{"formula": "BH2 on the Rh(111) surface at a hexafluoroacetylacetonate precoverage of 1.3 nm⁻²", "case": "1.57 nm² cell, hfac: hexafluoroacetylacetonate", "xc": "rev-vdW-DF2", "shortest bond from adsorbate B to surface Rh [Å]": 2.10, "shortest bond from adsorbate H to surface Rh [Å]": 1.65, "longest B-H bond length within the adsorbate [Å]": 1.46}